DFT results

Task: estimate the r2SCAN meta-GGA result for Pa$_{14}$Ni$_{8}$Cu$_{42}$Al (#174).
Answer: ħω_p (minimum over directions) 1.02 eV, largest plasma energy ħω_p along any direction 1.17 eV, plasma energy along the a direction 1.02 eV, ħω_p,b 1.02 eV, intraband plasma frequency for c-axis polarisation 1.17 eV and square root of the Fermi-surface average of v_F² 1.04 10⁵ m/s

Task: estimate the DFT (PBE) result for SrAuSb (#187).
Answer: ħω_p (minimum over directions) 1.66 eV, largest plasma energy ħω_p along any direction 2.31 eV, square root of the Fermi-surface average of v_F² 4.45 10⁵ m/s, bulk resistivity times mean free path, ρ$_{0λ}$ 56.5 10⁻¹⁶ Ω m², product of bulk resistivity and mean free path along the most favourable axis 53.6 10⁻¹⁶ Ω m² and ρλ along the worst axis 63.3 10⁻¹⁶ Ω m²

Q: What does r2SCAN meta-GGA give for CaPd$_{2}$Si$_{2}$ (#139)?
A: The ħω_p (minimum over directions) is 5.17 eV, the largest plasma energy ħω_p along any direction is 5.54 eV, the square root of the Fermi-surface average of v_F² is 6.07 10⁵ m/s, the bulk resistivity times mean free path, ρ$_{0λ}$ is 11.2 10⁻¹⁶ Ω m², the product of bulk resistivity and mean free path along the most favourable axis is 11.0 10⁻¹⁶ Ω m² and the ρλ along the worst axis is 11.6 10⁻¹⁶ Ω m².

Q: What does r2SCAN+rVV10 give for rock-salt thorium monoantimonide?
A: The ħω_p (minimum over directions) is 4.93 eV, the largest plasma energy ħω_p along any direction is 4.93 eV, the square root of the Fermi-surface average of v_F² is 6.23 10⁵ m/s, the bulk resistivity times mean free path, ρ$_{0λ}$ is 13.6 10⁻¹⁶ Ω m², the product of bulk resistivity and mean free path along the most favourable axis is 13.6 10⁻¹⁶ Ω m² and the ρλ along the worst axis is 13.6 10⁻¹⁶ Ω m².

Q: What does r2SCAN meta-GGA give for Ti$_{6}$Si$_{2}$B (#189)?
A: The ħω_p (minimum over directions) is 1.86 eV, the largest plasma energy ħω_p along any direction is 4.46 eV, the square root of the Fermi-surface average of v_F² is 3.18 10⁵ m/s, the bulk resistivity times mean free path, ρ$_{0λ}$ is 17.6 10⁻¹⁶ Ω m², the product of bulk resistivity and mean free path along the most favourable axis is 8.0 10⁻¹⁶ Ω m² and the ρλ along the worst axis is 44.1 10⁻¹⁶ Ω m².

Task: estimate the DFT (PBEsol) result for ZrNiP (#62).
Answer: ħω_p (minimum over directions) 1.98 eV, largest plasma energy ħω_p along any direction 2.77 eV, square root of the Fermi-surface average of v_F² 2.54 10⁵ m/s, bulk resistivity times mean free path, ρ$_{0λ}$ 22.3 10⁻¹⁶ Ω m², product of bulk resistivity and mean free path along the most favourable axis 17.0 10⁻¹⁶ Ω m² and ρλ along the worst axis 32.7 10⁻¹⁶ Ω m²

Q: What does r2SCAN meta-GGA give for LuMgIn (#189)?
A: The ħω_p (minimum over directions) is 2.04 eV, the largest plasma energy ħω_p along any direction is 2.74 eV, the square root of the Fermi-surface average of v_F² is 6.06 10⁵ m/s, the bulk resistivity times mean free path, ρ$_{0λ}$ is 58.0 10⁻¹⁶ Ω m², the product of bulk resistivity and mean free path along the most favourable axis is 41.9 10⁻¹⁶ Ω m² and the ρλ along the worst axis is 71.7 10⁻¹⁶ Ω m².

Task: estimate the r2SCAN+rVV10 result for LaAgBi2 (P4/nmm).
Answer: ħω_p (minimum over directions) 1.69 eV, largest plasma energy ħω_p along any direction 5.33 eV, square root of the Fermi-surface average of v_F² 7.48 10⁵ m/s, bulk resistivity times mean free path, ρ$_{0λ}$ 23.4 10⁻¹⁶ Ω m², product of bulk resistivity and mean free path along the most favourable axis 17.3 10⁻¹⁶ Ω m² and ρλ along the worst axis 80.1 10⁻¹⁶ Ω m²

Q: What does DFT (PBEsol) give for La2URu3 (P63/mmc)?
A: The ħω_p (minimum over directions) is 1.68 eV, the largest plasma energy ħω_p along any direction is 2.26 eV, the square root of the Fermi-surface average of v_F² is 2.45 10⁵ m/s, the bulk resistivity times mean free path, ρ$_{0λ}$ is 36.6 10⁻¹⁶ Ω m², the product of bulk resistivity and mean free path along the most favourable axis is 25.7 10⁻¹⁶ Ω m² and the ρλ along the worst axis is 46.3 10⁻¹⁶ Ω m².

Task: estimate the DFT (PBE) result for Lu$_{3}$Ni$_{4}$Ir$_{2}$B$_{3}$ (#5).
Answer: ħω_p (minimum over directions) 1.82 eV, largest plasma energy ħω_p along any direction 2.39 eV, square root of the Fermi-surface average of v_F² 2.55 10⁵ m/s, bulk resistivity times mean free path, ρ$_{0λ}$ 32.6 10⁻¹⁶ Ω m², product of bulk resistivity and mean free path along the most favourable axis 24.7 10⁻¹⁶ Ω m² and ρλ along the worst axis 39.7 10⁻¹⁶ Ω m²

Q: What does r2SCAN meta-GGA give for HfAuSn (#186)?
A: The ħω_p (minimum over directions) is 2.13 eV, the largest plasma energy ħω_p along any direction is 4.78 eV, the square root of the Fermi-surface average of v_F² is 5.45 10⁵ m/s, the bulk resistivity times mean free path, ρ$_{0λ}$ is 26.8 10⁻¹⁶ Ω m², the product of bulk resistivity and mean free path along the most favourable axis is 13.3 10⁻¹⁶ Ω m² and the ρλ along the worst axis is 54.5 10⁻¹⁶ Ω m².

Q: What does DFT (PBE) give for ScNi (Pm-3m)?
A: The ħω_p (minimum over directions) is 6.26 eV, the largest plasma energy ħω_p along any direction is 6.26 eV, the square root of the Fermi-surface average of v_F² is 5.81 10⁵ m/s, the bulk resistivity times mean free path, ρ$_{0λ}$ is 7.3 10⁻¹⁶ Ω m², the product of bulk resistivity and mean free path along the most favourable axis is 7.3 10⁻¹⁶ Ω m² and the ρλ along the worst axis is 7.3 10⁻¹⁶ Ω m².

Task: estimate the r2SCAN meta-GGA result for Zr$_{3}$Mo$_{2}$Al$_{3}$B (#193).
Answer: ħω_p (minimum over directions) 2.77 eV, largest plasma energy ħω_p along any direction 3.08 eV, square root of the Fermi-surface average of v_F² 3.19 10⁵ m/s, bulk resistivity times mean free path, ρ$_{0λ}$ 21.0 10⁻¹⁶ Ω m², product of bulk resistivity and mean free path along the most favourable axis 19.1 10⁻¹⁶ Ω m² and ρλ along the worst axis 22.1 10⁻¹⁶ Ω m²

Task: estimate the DFT (PBE) result for Th$_{7}$In$_{9}$ (#38).
Answer: ħω_p (minimum over directions) 2.11 eV, largest plasma energy ħω_p along any direction 2.36 eV, square root of the Fermi-surface average of v_F² 2.63 10⁵ m/s, bulk resistivity times mean free path, ρ$_{0λ}$ 29.7 10⁻¹⁶ Ω m², product of bulk resistivity and mean free path along the most favourable axis 26.2 10⁻¹⁶ Ω m² and ρλ along the worst axis 33.5 10⁻¹⁶ Ω m²

Task: estimate the r2SCAN meta-GGA result for LaBeSiH (#129).
Answer: ħω_p (minimum over directions) 2.40 eV, largest plasma energy ħω_p along any direction 2.64 eV, square root of the Fermi-surface average of v_F² 4.83 10⁵ m/s, bulk resistivity times mean free path, ρ$_{0λ}$ 39.2 10⁻¹⁶ Ω m², product of bulk resistivity and mean free path along the most favourable axis 35.3 10⁻¹⁶ Ω m² and ρλ along the worst axis 50.6 10⁻¹⁶ Ω m²

Task: estimate the r2SCAN meta-GGA result for PdTl (#191).
Answer: ħω_p (minimum over directions) 3.33 eV, largest plasma energy ħω_p along any direction 7.67 eV, square root of the Fermi-surface average of v_F² 6.82 10⁵ m/s, bulk resistivity times mean free path, ρ$_{0λ}$ 14.2 10⁻¹⁶ Ω m², product of bulk resistivity and mean free path along the most favourable axis 7.1 10⁻¹⁶ Ω m² and ρλ along the worst axis 28.8 10⁻¹⁶ Ω m²

Task: estimate the r2SCAN meta-GGA result for Ca$_{2}$Pt$_{2}$Cd (#71).
Answer: ħω_p (minimum over directions) 4.27 eV, largest plasma energy ħω_p along any direction 5.47 eV, square root of the Fermi-surface average of v_F² 7.04 10⁵ m/s, bulk resistivity times mean free path, ρ$_{0λ}$ 15.0 10⁻¹⁶ Ω m², product of bulk resistivity and mean free path along the most favourable axis 12.0 10⁻¹⁶ Ω m² and ρλ along the worst axis 21.6 10⁻¹⁶ Ω m²

Task: estimate the DFT (PBEsol) result for HfTaPb$_{5}$Te (#129).
Answer: ħω_p (minimum over directions) 1.95 eV, largest plasma energy ħω_p along any direction 5.66 eV, square root of the Fermi-surface average of v_F² 6.37 10⁵ m/s, bulk resistivity times mean free path, ρ$_{0λ}$ 15.5 10⁻¹⁶ Ω m², product of bulk resistivity and mean free path along the most favourable axis 11.2 10⁻¹⁶ Ω m² and ρλ along the worst axis 68.4 10⁻¹⁶ Ω m²

Q: What does r2SCAN meta-GGA give for PtAuZn$_{2}$ (#123)?
A: The ħω_p (minimum over directions) is 6.32 eV, the largest plasma energy ħω_p along any direction is 8.24 eV, the square root of the Fermi-surface average of v_F² is 10.64 10⁵ m/s, the bulk resistivity times mean free path, ρ$_{0λ}$ is 11.6 10⁻¹⁶ Ω m², the product of bulk resistivity and mean free path along the most favourable axis is 10.2 10⁻¹⁶ Ω m² and the ρλ along the worst axis is 12.4 10⁻¹⁶ Ω m².

Q: What does DFT (PBEsol) give for Zr$_{7}$Zn (#35)?
A: The ħω_p (minimum over directions) is 1.64 eV, the largest plasma energy ħω_p along any direction is 2.57 eV, the square root of the Fermi-surface average of v_F² is 1.79 10⁵ m/s, the bulk resistivity times mean free path, ρ$_{0λ}$ is 21.1 10⁻¹⁶ Ω m², the product of bulk resistivity and mean free path along the most favourable axis is 15.7 10⁻¹⁶ Ω m² and the ρλ along the worst axis is 31.7 10⁻¹⁶ Ω m².

Task: estimate the r2SCAN+rVV10 result for KCo$_{2}$Se$_{2}$Br$_{2}$ (#71).
Answer: ħω_p (minimum over directions) 0.65 eV, largest plasma energy ħω_p along any direction 3.90 eV, square root of the Fermi-surface average of v_F² 4.19 10⁵ m/s, bulk resistivity times mean free path, ρ$_{0λ}$ 41.9 10⁻¹⁶ Ω m², product of bulk resistivity and mean free path along the most favourable axis 17.2 10⁻¹⁶ Ω m² and ρλ along the worst axis 258.3 10⁻¹⁶ Ω m²

Q: What does r2SCAN meta-GGA give for LaRhGe (#62)?
A: The ħω_p (minimum over directions) is 1.36 eV, the largest plasma energy ħω_p along any direction is 1.79 eV, the square root of the Fermi-surface average of v_F² is 2.77 10⁵ m/s, the bulk resistivity times mean free path, ρ$_{0λ}$ is 60.9 10⁻¹⁶ Ω m², the product of bulk resistivity and mean free path along the most favourable axis is 50.6 10⁻¹⁶ Ω m² and the ρλ along the worst axis is 83.5 10⁻¹⁶ Ω m².

Task: estimate the DFT (PBEsol) result for Rh$_{3}$PbBiS$_{2}$ (#166).
Answer: ħω_p (minimum over directions) 2.37 eV, largest plasma energy ħω_p along any direction 2.72 eV, square root of the Fermi-surface average of v_F² 2.40 10⁵ m/s, bulk resistivity times mean free path, ρ$_{0λ}$ 19.9 10⁻¹⁶ Ω m², product of bulk resistivity and mean free path along the most favourable axis 18.2 10⁻¹⁶ Ω m² and ρλ along the worst axis 24.4 10⁻¹⁶ Ω m²

Task: estimate the DFT (PBE) result for Y$_{4}$ScGe$_{3}$ (#162).
Answer: ħω_p (minimum over directions) 1.54 eV, largest plasma energy ħω_p along any direction 1.74 eV, square root of the Fermi-surface average of v_F² 2.02 10⁵ m/s, bulk resistivity times mean free path, ρ$_{0λ}$ 41.6 10⁻¹⁶ Ω m², product of bulk resistivity and mean free path along the most favourable axis 32.5 10⁻¹⁶ Ω m² and ρλ along the worst axis 48.4 10⁻¹⁶ Ω m²